Computed values

Task: estimate the PBEsol result for Pb3S2Se in I4/mmm.
Answer: lattice constant a 4.221 Å and lattice constant c 17.89 Å